| Formula | Space group | System | Functional | Remark | Result |
|---|---|---|---|---|---|
| C5 Nb2 Ti3 | R$\bar{3}$m | - | PBEsol | - | density of states within about 0.4 eV of the Fermi energy 0.295 states/eV per atom |
| CuAl2-type FeGe$_{2}$ | - | indium dopant on an iron site (In$_{Fe}$), 1 of 8 replaced | MACE-MPA-0 (machine-learned potential) | - | substitution energy 1.61 eV |
| (11$\bar{2}$0)-oriented Ba1 Cu2 Rh1 surface | R3m | 8.6 Å thick film | r2SCAN | - | WF 3.00 eV |
| Hf2 Mg2 Zr1 | I4/mmm | - | PBEsol | - | density of states within about 0.4 eV of the Fermi energy 0.759 states/eV per atom |
| Al4 Au3 Ca2 Mg1 | C222 | indium dopant on an aluminum site (In$_{Al}$) (site 1 of 3), 1 of 12 replaced | OFR2 | doubtful: it includes the strain energy of another functional's geometry | substitution energy 0.46 eV |
| Ca3 Ga1 Zn2 | P$\bar{3}$m1 | - | r2SCAN | - | volume 24.4 Å^3/atom |
| Y2V2O7 | C2/m | S substituting for O (site 3 of 3), 1 in 21 | r2SCAN+D3(BJ)-ATM | doubtful: the cells may differ in a second way, such as a distortion that only some of them made, so their differences needn't come from the stated change | substitution energy 3.03 eV |
| Ge1 Nb1 Ni1 | Pnma | - | r2SCAN+rVV10 | - | volume 14.0 Å^3/atom |
| SrCuCo2F8 | Cmmm | (010) surface, 10.8 Å film | HISS | - | electron affinity χ 4.44 eV |
| Ca5 H1 P3 | P6$_{3}$/mcm | neutral missing calcium atom (v$_{Ca}$) (14-fold site), 36-atom supercell, elemental reference states | PBEsol | - | ΔE$_{f}$ 3.45 eV |
| Lu2ZnO4 | C2/m | Er substituting for Lu (site 2 of 2), 1 in 8 | PBEsol | - | total spin magnetic moment of the cell 3 μ_B; largest local spin magnetic moment μ$_{spin}$ 2.865 μ_B |
| Y2TeSe | P63/mmc | neutral Te-on-Se antisite, 32-atom cell, from the pure elements | PET-OMAD-S (machine-learned potential) | - | ΔE$_{f}$ 1.14 eV |
| F6 Na2 Sn1 | P4$_{2}$/mnm | neutral interstitial fluorine (F$_{i}$), 36-atom host supercell | r2SCAN | - | total spin magnetic moment of the cell 1 μ_B; largest local spin magnetic moment μ$_{spin}$ 0.636 μ_B |
| I2 Zr1 | - | 2D sheet | LDA | - | calculated largest gap near E$_{F}$ 0.416 eV; calculated highest occupied to lowest unoccupied eigenvalue gap 0.416 eV |
| Ge1 S2 | I$\bar{4}$2d | iron dopant on a germanium site (Fe$_{Ge}$), 1 of 16 replaced | LDA | doubtful: it includes the strain energy of another functional's geometry | substitution energy 1.36 eV |
| C2 K1 Rb1 | Pnma | - | PBEsol | - | calculated E$_{g}$ (direct) 3.652 eV |
| Ag2GeS3 | Cmc21 | Bi substituting for Ge, 1 in 6 | WC | doubtful: it includes the strain energy of another functional's geometry | substitution energy 0.97 eV |
| Mo1 S8 Ti1 V2 | Pmm2 | - | r2SCAN | - | density of states within about 0.4 eV of the Fermi energy 0.378 states/eV per atom; spin polarization around the Fermi energy 22.11 %; largest local spin magnetic moment μ$_{spin}$ 0.886 μ_B |
| Cd1 Hg5 S1 Te5 | Cm | neutral missing mercury atom (v$_{Hg}$) (site 4 of 5), 36-atom host supercell | HSE06 | doubtful: the run may have ended in a false, metastable or unconverged electronic or spin state | calculated largest gap near E$_{F}$ 0.337 eV; calculated highest occupied to lowest unoccupied eigenvalue gap 0.000 eV |
| Nb2 V1 W1 | P4/mmm | - | vdW-DF3-opt2 | not the ground state; doubtful | density of states within about 0.4 eV of the Fermi energy 1.231 states/eV per atom |
| (010)-oriented Bi1 In1 Te1 surface | Pnma | 6.7 Å thick film | HSE06 | - | calculated E$_{g}$ 0.80 eV |
| Ga1 Ir2 Ni5 | Fmmm | aluminum dopant on a gallium site (Al$_{Ga}$), 1 of 4 replaced | PBEsol | - | substitution energy -0.59 eV |
| (100)-oriented Si1 Ta1 V1 surface | P4/nmm | 5.3 Å thick film | r2SCAN+SOC | - | density of states within about 0.2 eV of the Fermi energy 0.716 states/eV per atom |
| Al3 Ga2 In2 N7 | Cm | - | PBEsol | - | volume 12.0 Å^3/atom |